At the hybrid DFT (HSE06) level, a neutral Ga vacancy defect (Vac_Ga) (site 1 of 2) in ordered In₀.₅Ga₀.₅As in Pmm2 (24-atom supercell, referenced to the pure elements) (remark: doubtful: it includes the strain energy of another functional's geometry) shows a defect formation energy of 3.94 eV.
At the DFT (PBEsol) level, a neutral Sc vacancy (site 1 of 5) in Sc7AlN8 in P2/m (32-atom cell, from the pure elements) (remark: doubtful) shows a defect formation energy of 9.53 eV.
According to PET-OMat-S (machine-learned potential), a neutral Se vacancy defect (Vac_Se) (next to 1 Au and 3 Ni) in AuNi₅Se₈ in F4̄3m (28-atom supercell, referenced to the pure elements) has a defect formation energy of 0.99 eV.
At the r2SCAN+SOC level, neutral Ta on the W site (Ta_W) (14-fold site) in HfTa₅W₆ in C2/m (24-atom supercell, referenced to the pure elements) (remark: doubtful: it includes the strain energy of another functional's geometry) shows a defect formation energy of 0.18 eV.
At the DFT (r2SCAN) level, a neutral C vacancy defect (Vac_C) (site 2 of 2) in ZrTa₂C₃ in Immm (30-atom supercell, referenced to the pure elements) shows a defect formation energy of 1.01 eV.
According to DFT-LDA, a neutral Te vacancy defect (Vac_Te) in Y₄As₃Te in Pmmm (32-atom supercell, referenced to the pure elements) (remark: doubtful: it includes the strain energy of another functional's geometry) has a defect formation energy of 3.98 eV.
According to hybrid DFT (HSE06), neutral Cl on the N site (Cl_N) in Sr₂N₂Cl in C2/c (30-atom supercell, referenced to the pure elements) (remark: doubtful: it includes the strain energy of another functional's geometry) has a defect formation energy of 0.39 eV.
According to DFT (r2SCAN), a neutral Nb vacancy defect (Vac_Nb) in Nb₂Pt₉Au in P4/mmm (24-atom supercell, referenced to the pure elements) has a defect formation energy of 3.60 eV.